DFT results

1. CoSbO2(PO4) (P21/c): r²SCAN+U+rVV10 (remark: the magnetic order is undecided) magnetic moment 0.3 μB/atom
2. PdCoS₂ (C2): r2SCAN meta-GGA magnetic moment 0.0 μB/atom